DFT results

LaWN$_3$ (P2$_1$/m, No. 11) by DFT (r2SCAN) => lowest optical phonon at the zone centre (negative if imaginary) 49.31 cm⁻¹, mean electronic relative permittivity 6.666, long-wavelength refractive index (mean over directions) 2.582
B19 MoIr (Pmma, No. 51) by DFT (r2SCAN) => lowest optical phonon at the zone centre (negative if imaginary) 94.46 cm⁻¹
Y$_2$LuInO (P4/mmm, No. 123), under an applied pressure of 15 GPa by hybrid DFT (HSE06) => lowest optical phonon at the zone centre (negative if imaginary) 124.0 cm⁻¹
Cd$_2$Zn$_2$SeTe$_3$ (P$\bar{4}$m2, No. 115) by DFT (PBEsol) => lowest optical phonon at the zone centre (negative if imaginary) 27.45 cm⁻¹
Rb$_2$CaZnF$_6$ (Fm$\bar{3}$m, No. 225) by DFT (PBEsol) => lowest optical phonon at the zone centre (negative if imaginary) 58.63 cm⁻¹, mean electronic relative permittivity 2.346, long-wavelength refractive index (mean over directions) 1.532, birefringence (extraordinary less ordinary index) 0.000
RbCuO$_2$ (Cmcm, No. 63) by DFT (PBEsol) => lowest optical phonon at the zone centre (negative if imaginary) 70.50 cm⁻¹
MgTiRuIr (F$\bar{4}$3m, No. 216), +1% equibiaxial strain in (111) by hybrid DFT (HSE06) => lowest optical phonon at the zone centre (negative if imaginary) 169.6 cm⁻¹
MgCd$_3$HgSe$_5$ (R3m, No. 160) by PET-OMat-S+D3(BJ) (machine-learned potential) => lowest optical phonon at the zone centre (negative if imaginary) 19.53 cm⁻¹, mean lattice thermal conductivity at 300 K 1.526 W/(m K), lattice thermal conductivity across the c axis at 300 K 1.871 W/(m K), lattice thermal conductivity along the c axis at 300 K 0.835 W/(m K), mean lattice thermal conductivity at 300 K with a single isotope of each element 1.552 W/(m K)
LaPdSi (P$\bar{6}$m2, No. 187), -1.2% strain applied along the [1$\bar{1}$00] axis by DFT (r2SCAN) => lowest optical phonon at the zone centre (negative if imaginary) 92.58 cm⁻¹
FeRhCu4 (Amm2) by DFT (r2SCAN) => lowest optical phonon at the zone centre (negative if imaginary) 101.4 cm⁻¹
Cs$_2$HgGeS$_4$ (C2, No. 5), in the unit cell of Cs$_2$HgSnS$_4$ by DFT (PBEsol) => lowest optical phonon at the zone centre (negative if imaginary) 32.61 cm⁻¹, mean electronic relative permittivity 5.163, long-wavelength refractive index (mean over directions) 2.272
ThOHF (R$\bar{3}$m, No. 166) by r2SCAN+D3(BJ) => lowest optical phonon at the zone centre (negative if imaginary) 69.02 cm⁻¹